First-principles data

* Au$_8$Ga$_2$Mg (C2/m, monoclinic): optB88-vdW density of states N(E) averaged over approximately E$_F$ ± 0.4 eV 0.262 states/eV per atom
* Cu$_2$Sc$_3$Zn (P$\bar{3}$m1, trigonal), neutral missing Sc atom ($\mathrm{v_{Sc}}$) (next to 4 Cu and 4 Zn), 36-atom cell: GGA-PBEsol density of states N(E) averaged over approximately E$_F$ ± 0.4 eV 0.932 states/eV per atom
* AgAu$_6$Sn$_5$ (Pm, monoclinic), Zn incorporated on the Ag sublattice ($\mathrm{Zn_{Ag}}$), 1 in 4: SOGGA density of states N(E) averaged over approximately E$_F$ ± 0.4 eV 0.365 states/eV per atom
* W2TiMoTe8 (P1), neutral Te-on-W antisite, 24-atom cell: SOGGA density of states N(E) averaged over approximately E$_F$ ± 0.4 eV 0.634 states/eV per atom
* Hf$_2$OZr$_2$ (P4/mmm, tetragonal), neutral missing Hf atom ($\mathrm{v_{Hf}}$) (14-fold site), 40-atom cell: GGA-PBEsol density of states N(E) averaged over approximately E$_F$ ± 0.4 eV 0.822 states/eV per atom
* CaPdNi3B (P6/mmm), Al substituting for B, 1 in 6: GGA-PBEsol density of states N(E) averaged over approximately E$_F$ ± 0.4 eV 0.577 states/eV per atom
* hexagonal NiSe (P6$_3$/mmc, hexagonal): vdW-DF3-opt1 density of states N(E) averaged over approximately E$_F$ ± 0.4 eV 0.694 states/eV per atom
* CHf$_2$Mo$_4$N$_5$ (C2, monoclinic), neutral missing N atom ($\mathrm{v_{N}}$) (site 2 of 3), 36-atom cell: r2SCAN+SOC density of states N(E) averaged over approximately E$_F$ ± 0.4 eV 0.376 states/eV per atom
* AgO$_8$P$_2$Rh (P$\bar{1}$, triclinic): GGA-PBEsol (remark: doubtful: it relaxed to a cell whose proportions differ from the given one's by over 8%) density of states N(E) averaged over approximately E$_F$ ± 0.4 eV 0.500 states/eV per atom, DOS spin polarization near E$_F$ -2.20 %, max. atomic spin moment m$_s$ 0.137 μ_B
* 1T-TiSe2 (P-3m1), Hf substituting for Ti, 1 in 9: r2SCAN+D3(BJ)-ATM density of states N(E) averaged over approximately E$_F$ ± 0.4 eV 0.270 states/eV per atom
* Al$_2$Ga$_6$N$_7$P (P3m1, trigonal): GGA-PBEsol density of states N(E) averaged over approximately E$_F$ ± 0.4 eV 0.055 states/eV per atom
* As$_3$Ga$_3$Sc$_{10}$ (P$\bar{6}$2m, hexagonal), Si incorporated on the Ga sublattice ($\mathrm{Si_{Ga}}$), 1 in 6: r2SCAN meta-GGA density of states N(E) averaged over approximately E$_F$ ± 0.4 eV 0.634 states/eV per atom
* ordered Hf$_{0.25}$Zr$_{0.75}$ (Pmm2, orthorhombic), neutral missing Zr atom ($\mathrm{v_{Zr}}$) (site 3 of 3), 32-atom cell: GGA-PBEsol density of states N(E) averaged over approximately E$_F$ ± 0.4 eV 1.083 states/eV per atom
* tetragonal Pt$_2$Si: HSE12 (remark: doubtful) density of states N(E) averaged over approximately E$_F$ ± 0.4 eV 0.193 states/eV per atom
* C54 Si$_2$Ti (Fddd, orthorhombic), Lu incorporated on the Ti sublattice ($\mathrm{Lu_{Ti}}$), 1 in 12: r2SCAN meta-GGA density of states N(E) averaged over approximately E$_F$ ± 0.4 eV 0.366 states/eV per atom
* GeV$_6$W (Pm$\bar{3}$, cubic): r2SCAN meta-GGA density of states N(E) averaged over approximately E$_F$ ± 0.4 eV 0.857 states/eV per atom
* Al$_5$GaNi$_6$ (Cmmm, orthorhombic), neutral missing Al atom ($\mathrm{v_{Al}}$) (site 3 of 3), 36-atom cell: GGA-PBEsol density of states N(E) averaged over approximately E$_F$ ± 0.4 eV 0.502 states/eV per atom
* AlNTi (I$\bar{4}$m2, tetragonal), Cr incorporated on the Ti sublattice ($\mathrm{Cr_{Ti}}$), 1 in 10: DFT-LDA density of states N(E) averaged over approximately E$_F$ ± 0.4 eV 0.576 states/eV per atom, total spin magnetic moment of the cell 0.000 μ_B, max. atomic spin moment m$_s$ 0.000 μ_B
* Mo3ReS6Te2 (P1), As substituting for S (site 6 of 6), 1 in 12: r2SCAN+D3(BJ)-ATM+SOC density of states N(E) averaged over approximately E$_F$ ± 0.4 eV 0.222 states/eV per atom
* Y2Rh3Cu (R-3m): HISS density of states N(E) averaged over approximately E$_F$ ± 0.4 eV 0.537 states/eV per atom
* CaTe$_3$Y$_2$ (P$\bar{3}$m1, trigonal), I incorporated on the Te sublattice ($\mathrm{I_{Te}}$) (next to 3 Ca and 3 Y), 1 in 27: GGA-PBEsol density of states N(E) averaged over approximately E$_F$ ± 0.4 eV 0.411 states/eV per atom
* ordered Hf$_{0.375}$Ti$_{0.625}$N (R$\bar{3}$m, rhombohedral), O incorporated on the N sublattice ($\mathrm{O_{N}}$) (site 3 of 4), 4.17% O: r2SCAN meta-GGA density of states N(E) averaged over approximately E$_F$ ± 0.4 eV 0.374 states/eV per atom
* AgPt$_6$Zr (P4/mmm, tetragonal), neutral Pt-on-Ag antisite ($\mathrm{Pt_{Ag}}$), 32-atom cell: HSE06 hybrid DFT density of states N(E) averaged over approximately E$_F$ ± 0.4 eV 0.633 states/eV per atom
* AgAl$_5$Ga$_2$ (C2/m, monoclinic), neutral Ag-on-Al antisite ($\mathrm{Ag_{Al}}$) (site 4 of 4), 32-atom cell: HSE06 hybrid DFT density of states N(E) averaged over approximately E$_F$ ± 0.4 eV 0.302 states/eV per atom